## Th₂N₂Te (I4/mmm)
r²SCAN results
strongest infrared line: 362 cm-1
strongest infrared line's intensity: 6288 km/mol
total infrared intensity: 8548 km/mol
highest polar longitudinal frequency: 612 cm-1